Crystal & Symmetry & Theory & Result \\
\hline
Gd$_{2}$Ge$_{2}$O$_{7}$ & P4$_{1}$2$_{1}$2 & DFT-HSE06 & computed VBM–CBM gap 5.67 eV \\
CaRuB$_{4}$ & Pbam & DFT-r2SCAN & Ru quadrupolar coupling constant C$_{Q}$ (absolute value) 22.1 MHz; highest NQR transition frequency for Ru 5.93 MHz \\
Mg$_{2}$HfZr & P2$_{1}$/m & DFT-r2SCAN & spectral position of the reflectivity minimum 700 nm; R at the reflectance dip 58 % \\
LaIr$_{2}$P$_{2}$ & P4/nmm & DFT-r2SCAN & bulk modulus K 185 GPa \\
TaMnFe$_{4}$ & F-43m & DFT-r2SCAN & shortest Fe–Fe distance 2.39 Å; minimum manganese–iron bond distance d$_{min}$ 2.81 Å; minimum tantalum–iron bond distance d$_{min}$ 2.81 Å \\
BaSrPt4 & F-43m & DFT-r2SCAN & spectral reflectance R(λ) at 450 nm 44 %; spectral reflectance R(λ) at 550 nm 65 %; spectral reflectance R(λ) at 633 nm 63 %; spectral reflectance R(λ) at 650 nm 62 % \\
HoMnGe & Pnma & DFT-r2SCAN & interband part of Im ε(ω) at a photon energy of 0.5 eV 34; interband part of Im ε(ω) at a photon energy of 0.75 eV 26; interband part of Im ε(ω) at a photon energy of 1 eV 22; interband part of Im ε(ω) at a photon energy of 1.25 eV 22; interband part of Im ε(ω) at a photon energy of 1.5 eV 20; interband part of Im ε(ω) at a photon energy of 2 eV 14 \\
YbICl$_{2}$ & C2/m & r2SCAN+rVV10 & total magnetic moment per atom 0.00 μB/atom \\
beta-Ag$_{2}$CO$_{3}$ & - & r2SCAN with spin–orbit coupling & VB spin splitting 0.00 meV; spin splitting of the conduction band 0.00 meV \\
HfTi$_{2}$Ni$_{3}$PdAs$_{4}$ & Pm & DFT-r2SCAN & ρ × λ (worst axis) 183 ×10⁻¹⁶ Ω m² \\
CsHgRhF$_{6}$ & P312 & r2SCAN shifted to the HSE06 gap & direct absorption onset at α = 1 μm⁻¹ 3.68 eV; computed energy difference ΔE (absorption onset minus band gap) 0.11 eV; direct absorption onset at α = 10 μm⁻¹ 3.94 eV; direct absorption coefficient at 589 nm 0.00 per μm; maximum theoretical PV efficiency for a 0.5-micrometer-thick absorber (direct absorption only) 0.6 % \\
LaCu$_{4}$Au & F-43m & DFT-r2SCAN & average atomic basin volume of lanthanum from Bader analysis 18.8 Å^3; average atomic basin volume of copper from Bader analysis 13.5 Å^3; average atomic basin volume of gold from Bader analysis 22.2 Å^3 \\
Rb$_{2}$CeSb$_{2}$O$_{6}$ & C2/m & r2SCAN+rVV10 & Rb 4p orbital occupancy per atom 6.0; occupied Rb 4p band center relative to the valence band maximum -9.24 eV; Ce 5d orbital occupancy per atom 1.5; occupied Ce 5d band center relative to the valence band maximum -2.65 eV; Ce 4f orbital occupancy per atom 0.9; occupied Ce 4f band center relative to the valence band maximum -1.46 eV \\
KNa2AuO2 & Pnnm & DFT-r2SCAN & hole effective mass along the c axis 7.0 m0; a-axis hole mass m$_{h}$,a 12 m0; m$_{h}$* along b 34 m0 \\
Sr$_{2}$AgUS$_{5}$ & Cmc2$_{1}$ & r2SCAN+rVV10 & energy above the convex hull 13 meV per atom; cohesive energy E$_{c}$ 4.90 eV per atom; density 5.19 g/cm3; formation energy with SOC -1.744 eV per atom \\
Y$_{3}$PdGe$_{3}$ & C2/m & DFT-r2SCAN & absorptive part ε$_{2}$ of the interband dielectric function averaged from 800 to 2500 nm 27 \\
Na$_{2}$Ca$_{3}$PbO$_{6}$ & C2/m & DFT-r2SCAN & electron effective mass m* 0.48 m0 \\
C$_{5}$H$_{11}$GdO$_{8}$ & P2$_{1}$/m & r2SCAN+rVV10 & energy above the convex hull 74 meV per atom; cohesive energy E$_{c}$ 4.78 eV per atom; density 2.53 g/cm3 \\
SrYGaS$_{4}$ & P2$_{1}$/m & DFT-HSE06 & computed VBM–CBM gap 2.59 eV \\
ZrTe$_{2}$Br$_{5}$ & C2/m & r2SCAN with spin–orbit coupling & r²SCAN bandgap including SOC 1.09 eV \\
Y4AlTeSe2 & P2/m & r2SCAN+rVV10 & total DOS at the Fermi energy calculated with SOC 0.38 per eV per atom \\
KAc(SeO$_{3}$)$_{2}$ & R-3 & DFT-r2SCAN & Se 4p orbital occupancy per atom 2.1; occupied Se 4p band center relative to the valence band maximum -4.79 eV; O 2p orbital occupancy per atom 4.8; occupied O 2p band center relative to the valence band maximum -2.47 eV \\
ZnCoPuO$_{6}$ & P-31c & r2SCAN+U & cell volume per atom 10.9 Å³ per atom \\
Cs$_{3}$TlCa$_{2}$Br$_{9}$ & P-3m1 & r2SCAN+rVV10 & total magnetic moment per atom 0.00 μB/atom \\